First-principles data

ZnO, Ni on the Zn site, defect charge +1, spin magnetic moment 3 μB by DFT-r2SCAN => smallest eigenvalue of the on-site force-constant matrix of Ni 15.8 eV/Å², on-site IFC of Ni (intermediate axis) 16.8 eV/Å², on-site force constant of Ni along the stiffest direction 16.8 eV/Å²
AlN, Ni on the Al site, neutral defect with 3 unpaired electrons by DFT-r2SCAN => smallest eigenvalue of the on-site force-constant matrix of Ni 14.6 eV/Å², on-site IFC of Ni (intermediate axis) 15.9 eV/Å², on-site force constant of Ni along the stiffest direction 15.9 eV/Å²
cubic BAs in F-43m, Ni on B's site, charge -1, 2 unpaired electrons by DFT-HSE06 (remark: from a small supercell, whose images affect the defect strongly; rough, as an atom is too loosely held to be harmonic) => smallest eigenvalue of the on-site force-constant matrix of Ni 13.5 eV/Å², on-site IFC of Ni (intermediate axis) 13.5 eV/Å², on-site force constant of Ni along the stiffest direction 19.9 eV/Å²
bixbyite In2O3 in Ia-3, Ni on In's site, S6-symmetric In site, charge +1 by DFT-PBEsol => smallest eigenvalue of the on-site force-constant matrix of Ni 23.1 eV/Å², on-site IFC of Ni (intermediate axis) 25.2 eV/Å², on-site force constant of Ni along the stiffest direction 25.2 eV/Å²